Computed values

| compound | symmetry | system | theory | remark | result |
|---|---|---|---|---|---|
| Bi2FeO5 | P1, no. 1 | - | r²SCAN+U+rVV10 | the magnetic order is undecided | net spin moment 0.04 μB/atom |
| Li6Mn2O5F3 | C2/m | - | r²SCAN+U | the magnetic order is undecided | net spin moment 0.06 μB/atom |
| Cs2BeMoO4 | F-43m | - | DFT-r2SCAN | - | mass density 5.19 g/cm3; energy relative to competing phases 295 meV per atom; cohesive energy per atom 4.72 eV per atom |
| FeRhO3 | R-3 | - | r²SCAN+U | - | modulus of elasticity in shear 79 GPa; E 213 GPa |
| BiAl3O6 | R-3, no. 148 | - | r²SCAN+rVV10 | - | mass density 5.67 g/cm3; energy relative to competing phases 75 meV per atom; cohesive energy per atom 5.89 eV per atom |
| FeSc2TaS6 | P-31m, no. 162 | - | r²SCAN+rVV10 | - | formation energy from the elements -1.47 eV per atom |
| NiCoMnMo4B7N7Se2S6Cl6 | P3, no. 143 | (0001)-oriented surface | r²SCAN+rVV10 | - | surface energy per unit area 0.12 J/m² |
| Co3MoN4 | P-43m, no. 215 | - | DFT-r2SCAN | - | formation energy from the elements -0.10 eV per atom |
| Sr2FeCrO5 | Ima2 | - | r²SCAN+U | - | net spin moment 0.00 μB/atom |
| Mn2NiGe | I-4m2 | - | DFT-r2SCAN | - | net spin moment 0.05 μB/atom |
| Nb6Mn6GeSi5 | P-62m, no. 189 | - | DFT-r2SCAN | - | cell volume per atom 14.6 Å³ per atom |
| Be3Sb2P4 | P2_1, no. 4 | - | r²SCAN+rVV10 | - | formation energy from the elements -0.19 eV per atom |
| Ga3WN5 | Pc | - | r²SCAN+rVV10 | - | cell volume per atom 11.4 Å³ per atom |
| Li4MnTiTa3S9 | R3m | - | r²SCAN+rVV10 | - | net spin moment 0.00 μB/atom |
| Mo2O2BrCl5 | Cm, no. 8 | - | r²SCAN+U+rVV10 | - | cell volume per atom 22.9 Å³ per atom |
| Co4Pt4Ga | I4/mmm, no. 139 | - | DFT-r2SCAN | - | mass density 14.91 g/cm3; energy relative to competing phases 111 meV per atom; cohesive energy per atom 5.11 eV per atom; N(EF) 0.57 per eV per atom |
| BaYGe2 | Pmmn, no. 59 | - | DFT-r2SCAN | - | cell volume per atom 32.5 Å³ per atom |
| HgSiSF6 | P-1, no. 2 | - | DFT-r2SCAN | - | formation energy from the elements -2.39 eV per atom |
| Ta2IrSi | P4_2/n, no. 86 | (100)-oriented surface | DFT-r2SCAN | - | surface energy per unit area 2.25 J/m² |
| Na2ZnOF2 | Cmc2_1, no. 36 | - | DFT-HSE06 | - | theoretical energy band gap 4.23 eV |
| Cr2Mo4O9 | P-3c1, no. 165 | transition: Néel | HSE06 fit to orders | - | mean-field T_N from exchange constants fitted to magnetic orderings in HSE06 2125 K; Curie-Weiss temperature from HSE06 energy mapping -1734 K; magnon bandwidth from HSE06 energy mapping 392 meV; magnon velocity from HSE06 energy mapping 41.4 km/s |
| ZnAlGeN3 | R-3m | - | DFT-r2SCAN | - | cell volume per atom 10.3 Å³ per atom |
| TiCrSi2 | Cmmm, no. 65 | - | DFT-r2SCAN | - | net spin moment 0.00 μB/atom |
| Al2O2(CO3) | Pbam, no. 55 | - | r²SCAN+rVV10 | - | mass density 3.33 g/cm3; energy relative to competing phases 158 meV per atom; cohesive energy per atom 6.15 eV per atom |